Simulation summary

* EuSO4 (europium(II) sulfate) [I41/a, no. 88]: HSE06, on the structure from r2SCAN, of the electrons alone, at long wavelengths HSE06 refractive index 1.712, optical birefringence from the HSE06 hybrid functional 0.007; vs experimental value: EuSO4 (BaSO4 type, Pnma): refractive index = 1.666 (single crystal, at 589 nm, least principal value)
* ordered MgSe0.2S0.8 [R-3m, no. 166]: HSE06, on the structure from r2SCAN+rVV10, of the electrons alone, at long wavelengths HSE06 refractive index 2.267, optical birefringence from the HSE06 hybrid functional 0.008
* B2CS [Pna21, no. 33]: HSE06, on the structure from r2SCAN, of the electrons alone, at long wavelengths HSE06 refractive index 2.668, optical birefringence from the HSE06 hybrid functional 0.084
* Li5NCl2 [R-3m, no. 166]: HSE06, on the structure from r2SCAN, of the electrons alone, at long wavelengths HSE06 refractive index 1.820, optical birefringence from the HSE06 hybrid functional 0.018
* YAgS2 [R-3m]: HSE06, on the structure from r2SCAN+rVV10, of the electrons alone, at long wavelengths HSE06 refractive index 2.541, optical birefringence from the HSE06 hybrid functional 0.111
* Li2ThN2 [P-3m1, no. 164]: HSE06, on the structure from r2SCAN, of the electrons alone, at long wavelengths HSE06 refractive index 2.430, optical birefringence from the HSE06 hybrid functional 0.346
* scheelite-type barium molybdate: HSE06, on the structure from r2SCAN+U, of the electrons alone, at long wavelengths HSE06 refractive index 1.804, optical birefringence from the HSE06 hybrid functional 0.008
* I-Cu2WS4 [I-42m]: HSE06, on the structure from HSEsol, of the electrons alone, at long wavelengths HSE06 refractive index 2.298, optical birefringence from the HSE06 hybrid functional 0.410
* TlCu(CN)2 [P4/mmm, no. 123]: HSE06, on the structure from r2SCAN, of the electrons alone, at long wavelengths HSE06 refractive index 1.833, optical birefringence from the HSE06 hybrid functional 0.273
* SrGa2Se4 (strontium selenogallate) [Cccm, no. 66]: HSE06, on the structure from HSEsol, of the electrons alone, at long wavelengths HSE06 refractive index 2.380, optical birefringence from the HSE06 hybrid functional 0.284
* CuBS2 [I-42d]: HSE06, on the structure from r2SCANh, of the electrons alone, at long wavelengths HSE06 refractive index 2.621, optical birefringence from the HSE06 hybrid functional 0.043